adatom of fluorine on the (110)-oriented molybdenum surface, fluorine overlayer of 5.3 atoms/nm² (3 per cell), most loosely bound atom at its most stable binding site, others left adsorbed
functional: rev-vdW-DF2
height of the fluorine atom over the uppermost atoms of the pristine surface: 1.52 Å
nearest-neighbor F–Mo distance: 2.13 Å
r(F···F) to the closest other F in the layer: 3.13 Å
atoms-in-molecules (AIM) charge of fluorine: -0.73 e